DFT results

an extra Cl atom in amorphous W36Si14N50, in one cell, at the most stable site, with nearby atoms W 2.51, N 2.67, N 2.69, W 2.72, N 2.82 Å away by r2SCAN meta-GGA (remark: a learned potential made the glass) -> wavenumber of the lowest of three localised chlorine modes in a rigid host 151 cm⁻¹, vibrational wavenumber of Cl in the frozen host (intermediate of three modes) 233 cm⁻¹, vibrational frequency ν$_{max}$ of Cl (highest of 3 modes, fixed host) 273 cm⁻¹